At the r²SCAN+rVV10 on r²SCAN geometries level, the recoil ejection of HfCl from the surface of m-HfO$_2$(001), bare and reconstructed, then with O replaced by 2 Cl at 2.8 per nm² (kick along the outward surface normal applied to HfCl as a unit, bridging ligands included, 4 Hf-O, 1 Hf-Cl and 1 Cl-Hf surface bonds, Hf 3.39 Å beneath the topmost atom, 1.06 nm² supercell, T = 0 K) (remark: not checked against measurements) shows a frozen-geometry removal energy E$_{rem}$ of neutral HfCl of 21.45 eV. According to RPBE on rescaled r²SCAN geometries, a freestanding [010]-oriented nanowire, 1.35 nm in diameter, of platinum silicide in #62 (34-atom Pt$_{17}$Si$_{17}$ repeat unit, axial transport at 300 K) (remark: not checked against measurements) has a ballistic conductance for a Fermi level shift of -0.2 eV of 8.39 G₀, a ballistic conductance for a Fermi level shift of -0.1 eV of 9.57 G₀, a ballistic conductance for a Fermi level shift of +0.1 eV of 8.06 G₀ and a ballistic conductance for a Fermi level shift of +0.2 eV of 7.42 G₀. According to LAK ΔSCF on r²SCAN geometries, an O atom (neighbours Ga at 1.82 Å (which has 4 O), Ga at 1.86 Å (4 O), In at 2.19 Å (5 O); 3.24 Å from the defect) at an O vacancy holding one H (charge -1; as H on metal; the missing O was bonded to 1 In, 1 Ga and 2 Zn; nearest metals Zn at 1.8 Å, Zn at 1.9 Å, Ga at 2.1 Å, In at 2.4 Å and In at 3.4 Å) in amorphous In-Ga-Zn-O (In:Ga:Zn = 2:3:1) (remark: not checked against measurements; a learned potential made the glass; metals trap two of the electrons, and in HSE06 such forms are almost never as stable as charge +1; without the cell's charged background, about 0.2 eV higher per unit of positive charge) has an O 1s core-level binding energy shift relative to the O average in the defect-free film of 0.25 eV. At the r2SCAN level, Mo-doped MgZnO$_2$ (Pmc2₁) with 3.12% of the Zn sites replaced by Mo (6.6×10²⁰ cm⁻³) (ordered alloy, periodic array of neutral dopants, at the undoped r2SCAN lattice, site symmetry 1, no spin-orbit coupling) (remark: not checked against measurements; another form is close in energy, and other methods may prefer it) shows a second-lowest majority-spin Mo d conduction-band level, mean energy above the VBM of 3.81 eV, a bottom of the second-lowest majority-spin Mo d level in the conduction band above the valence band edge of 3.74 eV, an E$_{top}$ of the second-lowest majority-spin Mo d conduction-band level − E$_{VBM}$ of 3.89 eV, an occupation of the second-lowest Mo-d state within the conduction band (majority-spin channel) of 0.0 % and a Mo projection of the second-lowest majority-spin Mo d-like band in the CB of 64 %.